At the r²SCAN level, VH4O2ICl (space group Cm) (remark: not the ground state; doubtful: the cell and its end members may not have kept one structure) shows an alloy formation enthalpy from the C2/m parent compounds VH₄O₂Cl₂ and VH₄O₂I₂ of 16.72 meV/atom.